Computed values

PtNiNb4 (space group P4mm) by r²SCAN => density 10.57 g/cm³, mean distance to the nearest neighbour 2.712 Å, mean distance from Pt to its 14 nearest neighbours 2.911 Å, mean distance from Ni to its 14 nearest neighbours 2.891 Å
LuHCl, oxygen substituting for hydrogen in a sheet, 1-in-8 replacement by r2SCAN+rVV10 (remark: doubtful) => work function 3.70 eV
VTeSe4 (space group C2/m), 2D sheet, 3 layers thick by rVV10 => mean distance to the nearest neighbour 2.606 Å, height between the outermost atoms 15.21 Å, mean spacing of the layers 6.027 Å
Ga2ZrHf (space group C2) by LDA => density of states within about 0.4 eV of the Fermi level 0.600 states/eV per atom
CaTaNO2 (space group I4/mcm), (100) surface, 5.4 Å film by r2SCAN+D3(BJ) => ionization energy 5.27 eV
YSeO3F (space group P21/m), (010) surface, 10.5 Å film by HSE06 => computed smallest direct gap 5.387 eV
Mg5ZnIn2 (space group C2/m), Cd substituting for In, 1 in 8 by r²SCAN => density of states within about 0.4 eV of the Fermi level 0.358 states/eV per atom
AuBaGe (space group P6_3/mmc), neutral vacancy on the germanium sublattice, supercell of 24 atoms by r²SCAN => mean outward shift of the defect site's first shell of neighbours 0.224 Å, largest shift of a host atom 0.224 Å
Fe5As (space group Cmmm) by PBEsol (remark: without LO-TO splitting) => highest zone-center phonon frequency 317 cm-1
KCs3Cl4 (space group Cmmm), neutral vacancy on the cesium sublattice (site 1 of 2), 32-atom supercell, referenced to the pure elements by PBEsol => formation energy 4.99 eV
Hf3ZrSn2S4Se8 (space group Cm) by MACE-MPA-0+D3(BJ) (machine-learned potential) => shear modulus (Hill average) 21.40 GPa, Young's modulus (Hill average) 51.15 GPa, highest zone-centre vibration of the computed cell 312.5 cm⁻¹, energy of mixing from Hf2SnS2Se4 and Zr2SnS2Se4 in the P3m1 structure 1.217 meV/atom, Poisson's ratio (Hill average) 0.195
ZrCdTlF7 (space group Cmcm) by HSE06 => computed widest gap near the Fermi level 6.456 eV, computed gap between filled and empty levels 6.456 eV
Nb4C2SiSn (space group P-6m2), neutral Si-on-C antisite, 32-atom cell, from the pure elements by MACE-MPA-0 (machine-learned potential) => formation energy 2.08 eV
NbPtSi (space group Pnma), Co substituting for Pt, 12.5% Co by PBEsol => density of states within about 0.4 eV of the Fermi level 0.574 states/eV per atom
SnGa2Sc5 (space group Fmmm) by HSE12s => density of states within about 0.4 eV of the Fermi level 0.661 states/eV per atom
(100) AgIrMoW surface (space group Pmma), film 8.9 angstroms in thickness by HSEsol => computed band gap 0.00 eV
MgScAu2 (space group Fm-3m), (110) surface, 7.0 Å film by r²SCAN => density of states within about 0.2 eV of the Fermi level 0.500 states/eV per atom
Y2RhNiAl (space group Imm2), (100) surface, 8.2 Å film by LDA => density of states within about 0.2 eV of the Fermi level 0.887 states/eV per atom
(001) GaLiSi2O6 clinopyroxene surface (space group C2/c), film 9.9 angstroms in thickness by HISS => computed smallest direct gap 5.093 eV
MoZnF6 (space group C2/m), 2D sheet, 1 ML by r2SCAN+rVV10 => electron affinity 6.00 eV
YPtSi (space group Pnma), Zr substituting for Y, 1 in 8 by PBEsol => substitution energy 0.40 eV
(010) VRbO3 surface (space group Pbcm), film 11.3 angstroms in thickness by PBEsol => electron affinity 3.33 eV
CV2 (space group P-3m1), fluorine substituting for carbon, 1-in-9 replacement by PBEsol => density of states within about 0.4 eV of the Fermi level 0.648 states/eV per atom
Au6Zn8Ga (space group R-3) by PET-OMAD-S (machine-learned potential) => elastic constant C44 23.88 GPa, Poisson's ratio (Hill average) 0.383, longitudinal speed of sound in a polycrystal 3.544 km/s, transverse speed of sound in a polycrystal 1.546 km/s, elastic Debye temperature 202.3 K
Sc2InS (space group R-3m) by HISS => density of states within about 0.2 eV of the Fermi level 0.377 states/eV per atom, mean Fermi velocity 5.563 10⁵ m/s
IrCu2Al9 (space group P4/mmm), neutral Al-on-Cu antisite, 48-atom cell by r²SCAN => mean outward shift of the defect site's first shell of neighbours 0.040 Å, largest shift of a host atom 0.051 Å
Cr4Fe8AlGa3 (space group P-43m) by MACE-MPA-0 (machine-learned potential) => volume 12.5 Å³/atom
Sr4TeS3 (space group Pm-3m) by PBEsol => density 4.069 g/cm³, mean distance to the nearest neighbour 3.083 Å, lattice constant a 6.166 Å, mean distance from Te to its 6 nearest neighbours 3.083 Å, mean distance from S to its 6 nearest neighbours 3.083 Å
(111) β-Mg2Si surface, film 7.3 angstroms in thickness by r²SCAN => ionization energy 3.48 eV
Ruddlesden-Popper ZrBa2O4 (space group I4/mmm), vanadium substituting for zirconium, 1-in-5 replacement by OFR2 => net spin moment of the cell 1 μB, largest spin moment on one atom 0.914 μB
Ba2GeO2Te2 (space group P2_1/m), neutral vacancy on the tellurium sublattice (site 1 of 2), 28-atom supercell, referenced to the pure elements by r²SCAN => formation energy 1.46 eV
LiIrGa2 (space group Fm-3m), neutral Ga-on-Ir antisite, 32-atom cell by LDA => density of states within about 0.4 eV of the Fermi level 0.342 states/eV per atom